Computed values

According to DFT-r2SCAN, La2PdZnAs2O2 (space group P-4m2, No. 115) ((110) plane strained biaxially by +2.4%, remaining dimensions unchanged) has a lowest zone-center optical phonon frequency (negative if imaginary) of 39.41 1/cm. According to DD-r2SCANH, Ca2HfOS3 (space group Immm, No. 71) has a calculated direct gap E_g,dir of 2.914 eV. According to DFT-PBEsol, Cs2KSbF6 (space group Fm-3m, No. 225) has a lowest zone-center optical phonon frequency (negative if imaginary) of -54.88 1/cm. At the DFT-HSE06 level, RbKNaTiOF5 (space group Imm2, No. 44) shows a unit cell dimension a of 5.970 angstrom, a b lattice parameter of 5.978 angstrom, a c-axis length of 8.503 angstrom, a volumetric mass density of 3.353 g/cm³ and an avg. NN distance r_NN of 2.138 angstrom. At the DFT-HSE06 level, Ga2Al3N3P2 (space group R3m, No. 160) (remark: without LO-TO splitting) shows a highest Γ-point phonon frequency of 750 1/cm. According to HSE06+D3(BJ), TaNbCSe2 (space group P3m1, No. 156) has an elastic stiffness constant C33 of 126.8 GPa, an elastic stiffness constant C44 of 44.34 GPa and a polycrystalline Poisson's ratio ν (Hill average) of 0.192. At the DFT-PBEsol level, AgCuAl4 (space group R-3m, No. 166) shows an electronic density of states near the Fermi level (within about 0.2 eV) of 0.286 states/eV per atom, a G_H of 44.79 GPa, a Hill-averaged Young's modulus of 116.7 GPa, an elastic stiffness constant C11 of 157.9 GPa, an elastic stiffness constant C12 of 70.82 GPa and an elastic stiffness constant C13 of 65.05 GPa. At the EAM (force field) level, Ti4CuAl3 (space group P3m1, No. 156) shows a lowest zone-center optical phonon frequency (negative if imaginary) of 33.87 1/cm.